DFT results

* monoclinic CaZnP in C2/m, (110) surface, 14.9 Å film: hybrid DFT (HSE06) work function 3.67 eV
* RuRh2Pd in P4/mmm, (110) surface, 3.8 Å film: DFT (PBEsol) work function 5.22 eV
* cubic TiRuFeAl in F4̄3m, (110) surface, 6.3 Å film: DFT (PBEsol) work function 4.64 eV
* hexagonal Zn₄Al₃ in P6₃/m, (0001) surface, 4.6 Å film: HSEsol work function 4.26 eV